Simulation summary

1. Li2Pb(OH)6 (space group P21/c, no. 14): r2SCAN + SOC magnitude of the valence-band spin splitting 0.00 meV, valence-band spin-splitting coefficient α 0.00 eV Å, spin splitting of the conduction band 0.00 meV, conduction-band spin-splitting constant α 0.00 eV Å
2. langasite-type La3Zn3Ge2SbO14: r2SCAN + SOC magnitude of the valence-band spin splitting 0.00 meV, spin splitting of the conduction band 0.00 meV
3. K3Mg2CdF9 (space group P-3m1, no. 164): r2SCAN + SOC magnitude of the valence-band spin splitting 0.00 meV, valence-band spin-splitting coefficient α 0.00 eV Å, spin splitting of the conduction band 0.00 meV, conduction-band spin-splitting constant α 0.00 eV Å
4. Na6Br5Cl (space group C2/m, no. 12): r2SCAN + SOC magnitude of the valence-band spin splitting 0.00 meV, valence-band spin-splitting coefficient α 0.00 eV Å, spin splitting of the conduction band 0.00 meV, conduction-band spin-splitting constant α 0.00 eV Å
5. cesium oxotetrafluorovanadate(V) (space group Pnma, no. 62): r2SCAN + SOC magnitude of the valence-band spin splitting 0.00 meV, valence-band spin-splitting coefficient α 0.00 eV Å, spin splitting of the conduction band 0.00 meV, conduction-band spin-splitting constant α 0.00 eV Å
6. CuAuI2 (space group Pm, no. 6): r2SCAN + SOC magnitude of the valence-band spin splitting 11 meV, valence-band spin-splitting coefficient α 0.24 eV Å, spin splitting of the conduction band 16 meV, conduction-band spin-splitting constant α 0.53 eV Å
7. NaGeO(AsO4) (space group C2/c, no. 15): r2SCAN + SOC magnitude of the valence-band spin splitting 0.00 meV, valence-band spin-splitting coefficient α 0.00 eV Å, spin splitting of the conduction band 0.00 meV, conduction-band spin-splitting constant α 0.00 eV Å
8. rhodium(III) phosphate (space group Imma, no. 74): r2SCAN + SOC magnitude of the valence-band spin splitting 0.00 meV, valence-band spin-splitting coefficient α 0.00 eV Å, spin splitting of the conduction band 0.00 meV, conduction-band spin-splitting constant α 0.00 eV Å
9. Sr2PtO3 (space group Immm, no. 71): r2SCAN + SOC magnitude of the valence-band spin splitting 0.00 meV, valence-band spin-splitting coefficient α 0.00 eV Å, spin splitting of the conduction band 0.00 meV, conduction-band spin-splitting constant α 0.00 eV Å
10. C7H7N3OS (space group P-1, no. 2): r2SCAN + SOC magnitude of the valence-band spin splitting 0.00 meV, valence-band spin-splitting coefficient α 0.00 eV Å, spin splitting of the conduction band 0.00 meV, conduction-band spin-splitting constant α 0.00 eV Å
11. C8H11NO3S2 (space group P-1, no. 2): r2SCAN + SOC magnitude of the valence-band spin splitting 0.00 meV, valence-band spin-splitting coefficient α 0.00 eV Å, spin splitting of the conduction band 0.00 meV, conduction-band spin-splitting constant α 0.00 eV Å
12. lomonosovite (Na5Ti2Si2O9(PO4)): r2SCAN + SOC magnitude of the valence-band spin splitting 0.00 meV, valence-band spin-splitting coefficient α 0.00 eV Å, spin splitting of the conduction band 0.00 meV, conduction-band spin-splitting constant α 0.00 eV Å
13. CsKCuAs (space group P21/m, no. 11): r2SCAN + SOC magnitude of the valence-band spin splitting 0.00 meV, valence-band spin-splitting coefficient α 0.00 eV Å, spin splitting of the conduction band 0.00 meV, conduction-band spin-splitting constant α 0.00 eV Å
14. C20H22Ag2F12O4S4 (space group P-1, no. 2): r2SCAN + SOC magnitude of the valence-band spin splitting 0.00 meV, valence-band spin-splitting coefficient α 0.00 eV Å, spin splitting of the conduction band 0.00 meV, conduction-band spin-splitting constant α 0.00 eV Å
15. Cs3ZnCl5 (space group I4/mcm, no. 140): r2SCAN + SOC magnitude of the valence-band spin splitting 0.00 meV, valence-band spin-splitting coefficient α 0.00 eV Å, spin splitting of the conduction band 0.00 meV, conduction-band spin-splitting constant α 0.00 eV Å
16. K2Ge3As3 (space group Pnnm, no. 58): r2SCAN + SOC magnitude of the valence-band spin splitting 0.00 meV, valence-band spin-splitting coefficient α 0.00 eV Å, spin splitting of the conduction band 0.00 meV, conduction-band spin-splitting constant α 0.00 eV Å